DFT results

According to r2SCAN, neutral interstitial H (H_i) in beta-molybdenum diboride (24-atom cell) has a density of states within about 0.4 eV of the Fermi level of 0.257 states/eV per atom. At the PBE level, the (010) facet of ordered CdSe0.2Te0.8 (R3m) (9.3 Å film) shows a surface energy of 0.19 J/m2. At the PBEsol level, the (100) facet of monoclinic InGaO3 (12.7 Å film) shows an electron affinity of 4.91 eV. At the rigid-ion Morse (force field) level, the (110) facet of nickel monoxide (Fm-3m) (5.8 Å film) (remark: not the ground state) shows a surface energy of 2.05 J/m2. At the PBE+D3(BJ) level, ordered Ge2.5Si0.5N4 (F-43m) shows a calculated widest gap near the Fermi level of 1.928 eV and a calculated gap between filled and empty levels of 1.928 eV. According to PBE+D3, ZnSnBr6 (R3) (remark: without LO-TO splitting) has a top optical phonon of 215 cm-1. According to PET-OMAD-S (machine-learned potential), ordered Sr0.5Ca1.5ZnWO6 (P1) has a shear modulus (Hill average) of 59.47 GPa, a Young's modulus (Hill average) of 157.2 GPa, a highest zone-centre vibration of the computed cell of 807.0 cm⁻¹ and an energy of mixing from Sr2ZnWO6 and Ca2ZnWO6 in the P21/c structure of 7.388 meV/atom. At the LDA level, an atomically thin sheet of Al2PN shows an ionization energy of 4.83 eV. According to PBE, zinc metastannate (C2/m) has a volume of 13.0 Å³/atom. According to PET-OMat-S (machine-learned potential), YSc2N3 (C2/m) has an energy of formation of -1.86 eV/atom. According to MACE-MPA-0 (machine-learned potential), the (10-10) facet of anti-CdI2-type dititanium oxide (12.9 Å film) has a surface energy of 2.07 J/m2. According to r2SCAN, the (100) facet of AgPt3Au2 (C2) (4.6 Å film) (remark: doubtful) has a density of states within about 0.2 eV of the Fermi level of 0.683 states/eV per atom. According to r2SCAN, a neutral Sn vacancy (site 3 of 4) in Sn4Ge7Si (P3m1) (36-atom cell) has a mean outward shift of the defect site's first shell of neighbours of -0.517 Å and a largest shift of a host atom of 0.528 Å. According to PBEsol, the (010) surface of In2Al2PAs3 (Cm) (10.3 Å film) has a mean distance to the nearest neighbour of 2.449 Å, a distance between the film's outermost nuclei of 8.960 Å and a shortest distance between two atoms of 2.342 Å. According to PET-MAD-S 1.6+D3(BJ) (machine-learned potential), the (11-20) facet of AlVC2 (R3m) (9.8 Å film) has a surface energy of 2.29 J/m2. According to r2SCAN, MgS2 (R-3m) has a volume of 20.5 Å³/atom. At the PET-MAD-S 1.6 (machine-learned potential) level, YSc2Al2N5 (Immm) shows a volume of 11.0 Å³/atom. According to PBEsol, germanium oxide (P43212) has an energy of formation of -1.65 eV/atom. Experiment gives GeO2 (phase not stated) a formation enthalpy of -536.8 kJ/mol (298 K). According to PBE, ordered Zn0.5Cd0.25Hg0.25S (P-42m) has a mean electron mass of 0.11 m_e. At the r2SCAN+rVV10 level, hcp yttrium shows a density of states within about 0.2 eV of the Fermi level of 1.854 states/eV per atom and a mean Fermi velocity of 2.838 10⁵ m/s. At the PBE level, ordered Ga0.4Al0.6As (Imm2) shows a lattice constant a of 4.063 Å, a lattice constant b of 20.30 Å, a lattice constant c of 5.731 Å, a density of 4.181 g/cm³, a mean distance to the nearest neighbour of 2.483 Å and a shortest distance between two atoms of 2.480 Å. At the PBE level, ordered Sn0.5Si0.25Ge0.25O2 (Immm) shows a bulk modulus of 203 GPa. At the r2SCAN level, the (111) facet of Cu3Au-type HfRh3 (4.5 Å film) shows a mean distance to the nearest neighbour of 2.635 Å, a distance between the film's outermost nuclei of 2.126 Å and a shortest distance between two atoms of 2.635 Å. According to WC, an atomically thin sheet of TaMoS4 has a work function of 5.96 eV.